Computed values

Task: estimate the GGA-PBEsol result for Sr6LiMgIn4 (C2/m).
Answer: volume 33 Å³/atom

Q: What does MS-B86bl give for a Pb substitutional on Ga (PbGa) (site 1 of 2) in ordered Ga0.6Al0.4N (Imm2) (1 in 15)?
A: The net spin moment of the cell is 0.925 μB and the largest spin moment on one atom is 0.159 μB.

Task: estimate the HSE06 result for FeRh4Si2(0001) (R-3m) (19.9 Å film).
Answer: computed band gap 0.0 eV

Task: estimate the vdW-DF result for a Ga substitutional on Cd (GaCd) (site 3 of 3) in ordered Cd0.6Zn0.4S0.6Te0.4 (Cm) (1 in 9) (remark: doubtful: the moment doesn't fit the electron count, so bands are partly filled on this k-mesh).
Answer: net spin moment of the cell 0.778 μB and largest spin moment on one atom 0.192 μB

Q: What does HSE06 give for neutral antisite Y on the Mn sublattice in monoclinic Y3Mn2Ge7 (P2/m) (24-atom simulation cell)?
A: The density of states within about 0.4 eV of the Fermi level is 0.343 states/eV per atom, the spin polarisation near the Fermi level is -7.43 %, the net spin moment of the cell is 6.834 μB and the largest spin moment on one atom is 3.384 μB.

Task: estimate the MACE-MPA-0 (machine-learned potential) result for TaPt2Se3Te3 (Cm) (remark: without LO-TO splitting).
Answer: highest zone-center phonon frequency 239 cm-1

Q: What does LDA give for LiCu3AgZn4 (Imm2)?
A: The density of states within about 0.4 eV of the Fermi level is 0.268 states/eV per atom.

Q: What does r2SCAN+SOC give for the (010) surface of CaIrGaSn (Cmc21) (10.5 Å film)?
A: The work function is 2.9 eV.